Simulation summary

- WO(C2H4)Cl3 adsorbate on W(110): RPBE//rev-vdW-DF2 (remark: the same calculation in rev-vdW-DF2 missed its lab check; a bond is so stretched that an adsorbate may be little more than its pieces; some starts fell apart, so it may be short-lived) formation energy relative to W(s), CH4(g), HCl(g), H2O(g) and H2(g) -1.09 eV
- Ca + Y system (two neutral atoms in free space), pair energy minus the sum of the isolated-atom energies, lowest state found: scalar-relativistic Hartree-Fock (remark: not checked against measurements) E_int at R = 1.2 Å 68.73 eV, E_int at R = 1.3 Å 48.76 eV, E_int at R = 1.4 Å 35.03 eV, E_int at R = 1.5 Å 25.41 eV, E_int at R = 1.6 Å 18.55 eV, E_int at R = 1.8 Å 10.00 eV
- Ga2O3 (gallium sesquioxide) in C2/m, No. 12, β-Ga2O3-type structure, b < c < a, β = 104°, equibiaxial tensile strain in the (010) plane, relaxed along the plane normal: r2SCAN (remark: past the first instability in r2SCAN) min. phonon freq. (8% biaxial strain, small-supercell q-points, excl. Γ acoustic modes, imaginary if < 0) 1.88 THz
- gaseous OsO3F⁻, singlet, anion of: fluorotrioxoosmium: ωB97X-D3(BJ) shortest center-to-ligand Os-O distance 1.708 Å, longest center-to-ligand Os–O distance 1.716 Å, Os–F separation 1.970 Å, smallest fluorine–osmium–oxygen angle 86 deg, largest F–Os–O bond angle 146 deg, smallest oxygen–osmium–oxygen angle 105 deg
- V_O with 2 added H near the a-HfO2/a-InGaZnO4 interface, 0.8 Å from interface 1 on the amorphous InGaZnO4 side: HISS (remark: one site in one model; shallow levels aren't counted; the passivant doesn't stay bonded at the defect; includes a wider rearrangement of the stack) preferred charge state for a Fermi level at the valence band top of amorphous InGaZnO4 4 e, stable defect charge for the Fermi level at the bottom of the conduction band of amorphous InGaZnO4 2 e
- amorphous In-Ga-Zn-O (In:Ga:Zn = 3:1:1), O atom (bonded to 3 In and 1 Ga; 3.31 Å from the defect) at interstitial H (charge +1; as a hydroxyl; nearest metals Ga at 2.6 Å, In at 2.6 Å, In at 2.6 Å, In at 3.0 Å and Zn at 3.2 Å): r2SCAN (remark: not checked against measurements; a learned potential made the glass; without the cell's charged background, about 0.2 eV higher per unit of positive charge; with the core hole its sign may differ) initial-state O 1s core-level shift (CLS) from the mean O binding energy in the defect-free film 0.60 eV, O 1s binding energy shift without final-state effects, relative to the same atom in the absence of the defect 0.30 eV
- otherwise H-terminated 4H-SiC(0001), reaction NH2* → NH* + H* (decomposition of an adsorbed fragment; the group's H moves to a surface Si atom that is two bonds from its site) at two neighbouring top atoms (Si-NH2 and bare Si), slab model with a 0.98 nm² lateral cell: r²SCAN+rVV10 (remark: not checked against measurements) E_rxn 1.04 eV
- gaseous WBr5: PBE0-D3(BJ) (remark: spin-orbit coupling is treated only roughly) minimum W-Br distance from the central atom to a ligand 2.366 Å, longest W-Br bond length, centre to ligand 2.452 Å, IAO partial charge of the central W atom 1.03 e, QTAIM atomic charge q(W) at the central atom 1.96 e
- clean Ge(001)-(2×1) surface, neutral P atom on Ge's site, slab model with a 1.28 nm² lateral cell: rev-vdW-DF2//r²SCAN+rVV10 (remark: r2SCAN+rVV10 missed its lab check) E_seg(9→1), top layer, negative = favourable -0.58 eV, segregation energy from the ninth to the second atomic layer, negative if favourable -0.48 eV, layer-9-to-layer-3 segregation energy, inter-row position, negative values favour segregation -0.11 eV, energy of the atom in the third layer under a dimer row relative to the ninth layer -0.55 eV, E_seg(9→4), inter-row site, negative = favourable -0.12 eV, fourth-layer segregation energy under a dimer row, referenced to the ninth layer, negative if favourable -0.44 eV
- first transition state in the aqueous cleavage of the Si-F bond of Si(OH)3-F by water (helped by NH3), 3 further explicit waters, etchant at 1 mol/L, associative path; at this point: Si-O forms: B3LYP-D4/C-PCM length of the Si–F bond to the leaving group 1.652 Å, magnitude of the imaginary wavenumber 135 cm^-1, r(Si–O, forming) 2.208 Å, entering group–reaction centre–leaving group angle 177 deg
- amorphous Si3N4, surface groups: 4.3 NH2/nm² + 4.3 NH/nm², reaction N-H* + MoO2Cl2 → N-MoO2Cl* + HCl at a full inhibitor layer of CF3COOH (bound by CF3COOH + NH2* → C2O2F3* + NH3; 3.4 per nm²), less one molecule per cell,, 1.16 nm² of surface per supercell: optB88-vdW//r²SCAN+rVV10 (remark: not checked against measurements; its edge-sharing tetrahedra may be unusually reactive; one patch of a glass that a learned potential made; the slab has a lower form) E_TS − E(separated reactants) 0.12 eV, activation energy E_a referenced to the adsorbed state 1.13 eV, reaction energy with the products still adsorbed, referenced to the separated reactants 0.10 eV, overall energy change of reaction from isolated reactants to isolated products 0.20 eV
- diamond (carbon), gallium at a substitutional site, μ_tot(q = 0) = 1 μB, μ_tot(q = -1) = 0 μB: HSE06 (remark: such values missed their lab check) free-to-bound emission linewidth at 0 K (electron capture in charge state 0) 0.35 eV
- methylated amorphous SiO2 with 2.8 Si-CH3/nm² and 1.4 OH/nm² (model of SiOCH), reaction O-[C3H9Si]* + Ru(acac)3 → O-Ru(acac)2* + [C3H9Si]acac (Ru(acac)3 = tris(acetylacetonato)ruthenium) at a full inhibitor layer of (dimethylamino)trimethylsilane (bound by SiMe3(NMe2) + H* → SiC3H9* + C2H7N; 0.7 per nm²), 1.45 nm² of surface per supercell: HSE06-D3(BJ)//r²SCAN+rVV10 (remark: not checked against measurements; a higher saddle may lie on the way; from a constrained structure, not a true saddle; one patch of a glass that a learned potential made; the slab may have a lower form) E_TS − E(separated reactants) 1.85 eV
- the gas-phase dissociative electron attachment e⁻ + LuOCl → LuO⁻ + Cl: ωB97M-V//ωB97X-D3(BJ) (remark: not checked against measurements) 0 K thermochemical threshold energy 2.87 eV
- aqueous cleavage of the Ti-N bond of Ti(NH2)3-NHTi(NH2)3 (a cluster model of a nitrogen-rich nitride of Ti) by HF with H3O⁺, explicit solvation by 3 extra waters, 1 molar etchant in preassociated form, bond from metal to entering group formed first: ωB97M-V/C-PCM//B3LYP-D4 (remark: this method missed its lab check; includes the metal's uptake of water; the metal may hold too few waters; forms with a further bridge, which can be much lower, were left out) G(reactant complex) − G(separated reactants) at 25 °C -528.1 kJ mol⁻¹, ΔG‡(TS1) vs. separated reactants (Ti–F formation, 25 °C) -494.9 kJ mol⁻¹, ΔG(INT1) at 25 °C relative to separated reactants (scissile bond intact, incoming non-water ligand coordinated to the metal) -576.1 kJ mol⁻¹, Gibbs free energy of TS2 (2 H transfers) relative to the separated reactants at 25 °C -459.7 kJ mol⁻¹, second-intermediate free energy referenced to the free reactants (bond not yet broken, entering group other than water bonded to the metal, 25 °C) -512.0 kJ mol⁻¹, Gibbs free energy change from the separated reactants to the product complex at 25 °C -613.5 kJ mol⁻¹
- Y on Mo's site in free-standing monolayer 2H-MoS2: rev-vdW-DF2 (remark: such values missed their lab check) (+1/0) CTL above the VBM -0.15 eV, (+1/0) CTL below the CBM 1.88 eV, charge-state transition energy E(+1/0) on the absolute vacuum scale -6.31 eV, (0/−1) CTL above the VBM 0.65 eV, (0/−1) CTL below the CBM 1.07 eV, charge-state transition energy E(0/-1) on the absolute vacuum scale -5.51 eV